Computed values

Nb<sub>3</sub>N<sub>2</sub> (space group R-3c, no. 167) by r2SCAN → Drude plasma energy 3.9 eV, square root of the mean-square Fermi velocity 0.37 ×10⁶ m/s, ħω_ln 28 meV, Allen–Dynes root-mean-square phonon frequency ω<sub>2</sub> 37 meV, λ⟨ω²⟩ 980 meV², λ-weighted median phonon energy 24 meV
ScAs<sub>3</sub>O<sub>9</sub> (space group Cc, no. 9), T = 300 K by r2SCAN → lattice contribution to the thermal conductivity along a within one grain of size 100 nm 1.6 W/(m K), κ<sub>L</sub> along b in a single 100 nm grain 1.5 W/(m K), phonon thermal conductivity in the c direction inside one 100 nm grain 1.4 W/(m K)